Computed values

At the r2SCAN+SOC level, In-site Pb (Pb_In) in In₂S₂Se (space group C2/c) (substituted fraction x = 1/12) (remark: doubtful: it includes the strain energy of another functional's geometry) shows an energy of substitution of 1.59 eV.

According to r2SCAN+rVV10, a neutral Br vacancy (V_Br) in CoTeBr (space group Pmmn) (24-atom supercell) has a DOS within ~0.4 eV of EF of 0.370 states/eV per atom, an electron spin polarization in an energy window around EF of 3.85 % and a maximum local spin moment of 0.648 μB.

At the PBEsol level, Mn₃Ga₂Al₂(100) (space group C2/m) (4.0 Å thick film) shows a surface energy γ of 1.83 J/m².

At the vdW-DF3-opt1 level, Ba₂MgS₂I₂(100) (space group I4/mmm) (5.0 Å thick film) shows an electron affinity of 2.94 eV.